Computed values

In the lab, unstrained C (diamond, Fd-3m) shows a highest zone-centre phonon of 1331 cm⁻¹ (Raman). According to DFT-PBE, carbon [Fd-3m, cubic] (+3.6% (001) biaxial strain) (remark: without LO-TO splitting) has a maximum zone-center phonon frequency (no LO-TO splitting) of 1247 cm-1.

At the DFT-PBE level, Ca2BiNbO6 [P4/mmm, tetragonal] (remark: without LO-TO splitting) shows a maximum zone-center phonon frequency (no LO-TO splitting) of 723 cm-1.

According to DFT-r2SCAN, AlGaO3 [R3c, rhombohedral] (+3.6% (0001) biaxial strain) (remark: without LO-TO splitting) has a maximum zone-center phonon frequency (no LO-TO splitting) of 679 cm-1.

At the PET-OMat-S (machine-learned potential) level, Mg3Zn3S5Se [P3m1, trigonal] (remark: without LO-TO splitting) shows a maximum zone-center phonon frequency (no LO-TO splitting) of 385 cm-1.